First-principles data

- Zr-Co-Au compound Zr4CoAu in I422, +3.6% shear strain between [100] and [001]: PBE avg. NN distance rNN 2.761 Å, shortest Au–X distance (X in the first shell) 2.672 Å, distance from gold to the furthest atom in its first coordination sphere 2.872 Å
- hafnium zirconium selenide (Hf3Zr2Se10) in P-3m1, +1% biaxial strain in the (0001) plane, other dimensions held: MACE-MPA-0+D3(BJ) (machine-learned potential) (remark: without LO-TO splitting) maximum zone-center phonon frequency (no LO-TO splitting) 226 cm⁻¹